compound  system  method  remark  mean energy of the minority-spin Pb s level in the conduction band (above the valence band edge) [eV]  bottom of the minority-spin Pb s level in the conduction band (above the valence band edge) [eV]  top of the minority-spin Pb s level in the conduction band (above the valence band edge) [eV]  filling of the minority-spin Pb s level in the conduction band [%]  share on Pb of the minority-spin Pb s level in the conduction band [%]
InGaZnO4 (R3m) with Pb on 11.1% of the Ga sites (1.4×10²¹ cm⁻³)  crystal with Ga and Zn in separate layers, periodic array of neutral dopants, at the undoped r2SCAN lattice, no spin-orbit coupling  r2SCAN meta-GGA  not checked against measurements; its carriers are neither clearly free nor bound  1.96  1.78  2.08  0.0  30